Computed values

Crystal & Theory & Remark & Thermodynamic threshold energy at 0 K [eV] \\
\hline
the gas-phase ion-pair formation e⁻ + SiCl2(OMe2) → SiCl2⁻ + Me2O⁺ + e⁻ & r²SCAN-D4//ωB97X-D3(BJ) & not checked against measurements & 8.79 \\
dissociative electron ionisation of an isolated SnCl2(CO) molecule giving neutral SnCl(CO), Cl⁺ and 2 outgoing electrons & CCSD(T)//ωB97X-D3(BJ) & not checked against measurements & 16.82 \\
F⁻ production by DEA to gas-phase BFCl with BCl as the neutral fragment & B2GP-PLYP-D3(BJ)//ωB97X-D3(BJ) & not checked against measurements & 2.12 \\
electron-impact ion-pair formation of N⁺ and I⁻ from gas-phase NI & r²SCAN-D4//ωB97X-D3(BJ) & not checked against measurements & 13.68 \\